First-principles data

HSE06 run on La8AuZn2 (C2/m, monoclinic), (110) surface, slab thickness = 10.0 Å (remark: doubtful: it includes the strain energy of another functional's geometry) finished: surface energy γ = 0.85 J m-2
PBEsol+DMFT run on RhCo3 (R-3m) finished: max. long-lived d moment (PM state) = 0.796 Bohr magnetons, highest instantaneous on-site magnetic moment of the d electrons = 1.637 Bohr magnetons